compound; system; functional; remark; result
Br-substituted H/4H-SiC(000-1) (one H atop each outermost C, 3.1 H per nm² replaced); 0.98 nm² cell; r2SCAN+rVV10; on the hexagonally stacked one of this polytype's two terraces; "mean Bader charge before the modification (surface C bonded to 1 Br of the added atoms) -2.19 e; mean Bader charge after the modification (surface C bonded to 1 Br of the added atoms) -2.07 e; mean length of the intact back bonds to Si before the modification (surface C bonded to 1 Br of the added atoms) 1.873 Å; mean length of the intact back bonds to Si after the modification (surface C bonded to 1 Br of the added atoms) 1.883 Å"
surface formed by adsorbing HBr on bare GaAs(110) at an areal density of 4.4 nm⁻²; 1.35 nm² cell; r2SCAN+rVV10; -; "mean Bader charge before the modification (surface As bonded to 1 H of the added atoms) -0.63 e; mean Bader charge after the modification (surface As bonded to 1 H of the added atoms) -0.30 e; mean length of the intact back bonds to Ga before the modification (surface As bonded to 1 H of the added atoms) 2.435 Å; mean length of the intact back bonds to Ga after the modification (surface As bonded to 1 H of the added atoms) 2.437 Å"
initially bare tetragonal SrTiO3(001), TiO2-ended, after replacing 9.9 O per nm² by S; 1.21 nm² cell; r2SCAN+rVV10; a rebuilt layer, which a real surface needn't reach; "mean Bader charge before the modification (lifted surface Ti bonded to 3 S of the added atoms) 2.29 e; mean Bader charge after the modification (lifted surface Ti bonded to 3 S of the added atoms) 1.97 e; mean length of the intact back bonds to O before the modification (lifted surface Ti bonded to 3 S of the added atoms) 1.917 Å; mean length of the intact back bonds to O after the modification (lifted surface Ti bonded to 3 S of the added atoms) 1.860 Å"
bare Pd(111) following fluorine adsorption, 30.5 × 10¹⁴ cm⁻² F added; 0.79 nm² cell; r2SCAN+rVV10; "a rebuilt layer, which a real surface needn't reach; its electronic state is in doubt; r2SCAN+rVV10's magnetism here may be an artefact"; "mean Bader charge before the modification (lifted surface Pd bonded to 4 F of the added atoms) -0.04 e; mean Bader charge after the modification (lifted surface Pd bonded to 4 F of the added atoms) 1.12 e; mean length of the intact back bonds to Pd before the modification (lifted surface Pd bonded to 4 F of the added atoms) 2.751 Å; mean length of the intact back bonds to Pd after the modification (lifted surface Pd bonded to 4 F of the added atoms) 2.934 Å"
fluorinated rutile TiO2(110) in a reconstructed form, with terminal F and bridging F, after 2.6 O nm⁻² were each exchanged for 2 F; 1.15 nm² cell; r2SCAN+rVV10; "a rebuilt layer, which a real surface needn't reach; sensitive to the slab's thickness"; "mean Bader charge before the modification (surface Ti bonded to 1 F of the added atoms) 2.38 e; mean Bader charge after the modification (surface Ti bonded to 1 F of the added atoms) 2.39 e; mean length of the intact back bonds to F, O before the modification (surface Ti bonded to 1 F of the added atoms) 1.955 Å; mean length of the intact back bonds to F, O after the modification (surface Ti bonded to 1 F of the added atoms) 1.941 Å"
a rearranged form of bare β-Si3N4(0001), after adsorbing 9.3 HF per nm²; 1.50 nm² cell; r2SCAN+rVV10; a rebuilt layer, which a real surface needn't reach; "mean Bader charge before the modification (surface N bonded to 1 H of the added atoms) -2.34 e; mean Bader charge after the modification (surface N bonded to 1 H of the added atoms) -2.02 e; mean length of the intact back bonds to Si before the modification (surface N bonded to 1 H of the added atoms) 1.734 Å; mean length of the intact back bonds to Si after the modification (surface N bonded to 1 H of the added atoms) 1.703 Å"
initially clean NiAl(110) after adsorption of 17.3 F atoms per nm²; 0.92 nm² cell; r2SCAN+rVV10; a rebuilt layer, which a real surface needn't reach; "mean Bader charge before the modification (surface Al bonded to 3 F of the added atoms) 1.51 e; mean Bader charge after the modification (surface Al bonded to 3 F of the added atoms) 2.22 e; mean length of the intact back bonds to Ni before the modification (surface Al bonded to 3 F of the added atoms) 2.504 Å; mean length of the intact back bonds to Ni after the modification (surface Al bonded to 3 F of the added atoms) 2.444 Å"
fluorinated monoclinic ZrO2(001), with 7.5 bridging F per nm², after replacing 5.6 O per nm² by 2 F each; 1.07 nm² cell; r2SCAN+rVV10; -; "mean Bader charge before the modification (surface Zr bonded to 2 F of the added atoms) 2.71 e; mean Bader charge after the modification (surface Zr bonded to 2 F of the added atoms) 2.78 e; mean length of the intact back bonds to F, O before the modification (surface Zr bonded to 2 F of the added atoms) 2.171 Å; mean length of the intact back bonds to F, O after the modification (surface Zr bonded to 2 F of the added atoms) 2.151 Å"
initially bare Au(100), after adsorbing 5.9 H per nm²; 1.34 nm² cell; r2SCAN+rVV10; -; "mean Bader charge before the modification (surface Au bonded to 1 H of the added atoms) -0.05 e; mean Bader charge after the modification (surface Au bonded to 1 H of the added atoms) 0.02 e; mean length of the intact back bonds to Au before the modification (surface Au bonded to 1 H of the added atoms) 2.891 Å; mean length of the intact back bonds to Au after the modification (surface Au bonded to 1 H of the added atoms) 2.913 Å"
bare Ta(110) following oxygen adsorption, 13.0 × 10¹⁴ cm⁻² O added; 0.92 nm² cell; r2SCAN+rVV10; -; "mean Bader charge before the modification (surface Ta bonded to 2 O of the added atoms) -0.12 e; mean Bader charge after the modification (surface Ta bonded to 2 O of the added atoms) 0.86 e; mean length of the intact back bonds to Ta before the modification (surface Ta bonded to 2 O of the added atoms) 2.825 Å; mean length of the intact back bonds to Ta after the modification (surface Ta bonded to 2 O of the added atoms) 2.849 Å"
a rearranged form of bare C54-TiSi2(001), after adsorbing 15.3 Br per nm²; 1.57 nm² cell; r2SCAN+rVV10; "a lower structure may exist; a rebuilt layer, which a real surface needn't reach; r2SCAN+rVV10's magnetism here may be an artefact"; "mean Bader charge before the modification (lifted surface Ti bonded to 4 Br of the added atoms) 1.23 e; mean Bader charge after the modification (lifted surface Ti bonded to 4 Br of the added atoms) 1.48 e; mean length of the intact back bonds to Si before the modification (lifted surface Ti bonded to 4 Br of the added atoms) 2.585 Å; mean length of the intact back bonds to Si after the modification (lifted surface Ti bonded to 4 Br of the added atoms) 2.753 Å"
Ge(100)-p(2×2) + 0.8 S/nm², adsorbed on the bare buckled-dimer surface; 1.28 nm² cell; r2SCAN+rVV10; -; "mean Bader charge before the modification (surface Ge bonded to 1 S of the added atoms) 0.07 e; mean Bader charge after the modification (surface Ge bonded to 1 S of the added atoms) 0.26 e; mean length of the intact back bonds to Ge before the modification (surface Ge bonded to 1 S of the added atoms) 2.499 Å; mean length of the intact back bonds to Ge after the modification (surface Ge bonded to 1 S of the added atoms) 2.442 Å"